First-principles data

the reaction SiHCl3* → SiHCl2* + Cl* on Si-terminated TaSi2(10-12) precovered with 7.9 Cl per nm², 1.53 nm² cell / r2SCAN+rVV10//rev-vdW-DF2 (remark: the same calculation in rev-vdW-DF2 missed its lab check on clean surfaces' barriers; the layer has a lower arrangement that the search missed; the surface itself rearranges; counts from the reactant's rearranged layer; the top may be too high, as its layer is in a higher form than the reactant's; may include a further rebuilding of the surface) / energy of the activated complex relative to the reactant in the gas phase 1.93 eV